First-principles data

We ran r2SCAN+U on MgFeO4B warwickite and found that its frequency of the lowest-lying optical mode is 101 cm⁻¹.

We ran r2SCAN on V2ScRb3O8 (space group #164) and found that its frequency of the lowest-lying optical mode is 43 cm⁻¹ and its Reststrahlen band width (Re ε < 0) within 770–1250 cm⁻¹ is 49.9 cm⁻¹.

We ran r2SCAN+U on Mn2BaO4 (space group #57) and found that its frequency of the lowest-lying optical mode is 59 cm⁻¹.

When Bi2CaTe4 (space group #166) is calculated with r2SCAN+rVV10, the frequency of the lowest-lying optical mode is 27 cm⁻¹ and the highest phonon frequency at Γ with the non-analytical term correction is 220 cm⁻¹.

We ran r2SCAN+U on TiMnRa2O5 (space group #46) and found that its frequency of the lowest-lying optical mode is 65 cm⁻¹.

We ran r2SCAN on VZrO4 (space group #13) and found that its frequency of the lowest-lying optical mode is 150 cm⁻¹.

We ran r2SCAN+U on brannerite-type CuV2O6 (space group C2/m) and found that its frequency of the lowest-lying optical mode is 123 cm⁻¹.

When Mn2TiO4 (space group Imma) is calculated with r2SCAN+U, the frequency of the lowest-lying optical mode is 53 cm⁻¹.

When Gd2Si2O7 (space group Pnma) is calculated with r2SCAN, the frequency of the lowest-lying optical mode is 65 cm⁻¹.